Simulation summary

At the DD-RSH-CAM with spin-orbit coupling level, cubic perovskite caesium lead bromide shows a calculated bandgap energy of 1.53 eV.
According to r2SCAN+rVV10, Sr₃Cu₂Zn₂P₄ in P3̄m1, No. 164 has an E_form of -0.91 eV atom⁻¹.
According to r²SCAN, YCo₁₃ in Fm3̄c, No. 226 has a net magnetic moment μ of 1.60 μ_B/atom.
According to HSE06, SrCaPb in Pnma has a calculated bandgap energy of 0.63 eV.
At the GGA-PBE level, Ca2EuMg2 in P42/mnm shows a site magnetic moment (max.) of 6.94 μ_B, a Js of 0.00 T, a magnitude of the spin polarisation P at the Fermi energy of 0.0 % and a min(E_non-FM) − EFM of -10 meV per magnetic atom.
At the r²SCAN level, CsCr3Bi5 in Amm2 shows an E_form of -0.04 eV atom⁻¹.
At the r²SCAN level, dicesium hexachloroiridate (Cs₂IrCl₆) in I4/mmm, No. 139 shows a crystal density of 4.05 g/cm3, a decomposition energy ΔEd (compound minus competing phases) of -139 meV atom⁻¹ and a cohesive energy of 3.30 eV atom⁻¹.
According to HSE06, silver tetrabromoaluminate (AgAlBr₄) in P4̄2c, No. 112 has a calculated bandgap energy of 4.37 eV.
At the GGA-PBE level, YCuP₂ in P4/nmm, No. 129 shows a bulk modulus B of 105 GPa.
According to r2SCAN+U, Sr₃Nb₂V₂O₁₂ in Amm2, No. 38 has a volume per atom of 12.5 A^3/atom.
According to GGA-PBE, Cs₆Pd₂Pt in P3̄m1, No. 164 has an E_form of 0.03 eV atom⁻¹.
According to GGA-PBE, CsBrCl2 in R-3m has a crystal density of 3.23 g/cm3, a decomposition energy ΔEd (compound minus competing phases) of -48 meV atom⁻¹ and a cohesive energy of 2.36 eV atom⁻¹.